A neutral Te vacancy defect in defect chalcopyrite cadmium gallium telluride (Te-rich conditions) was studied in r2SCAN+rVV10, where its energy of formation equals 2.40 eV. Within r2SCAN, tetragonal Ti$_{2}$Co$_{5}$GaB$_{2}$ in P4/mbm is found to have a volume of 10.4 A^3/atom.